## Zn(NH3)CO3 [Pna21], lithium atom occupying a zinc lattice site (LiZn), in equilibrium with the competing phases the host would decompose into
r2SCAN+rVV10 with HSE06 band edges results
remark: further charges may be stable
defect formation energy at the valence band maximum (q = 0): 1.94 eV
defect formation energy at the valence band maximum (q = -1): 4.09 eV

## magnesium zirconium nitride (MgZr6N) [P-1], (-112) face, terminated by 3 Zr over MgN
r2SCAN meta-GGA results
γ_surf: 1.52 J m-2

## Ag4O4Si [P42/n], oxygen self-interstitial (O_{i})
r2SCAN with HSE06 band edges results
number of unpaired electrons (q = -1): 1

## Cu0.75Ag2.25AsS4 [Pmn21], substitutionally disordered alloy
r2SCAN meta-GGA results
V/N: 21.3 Å^3/atom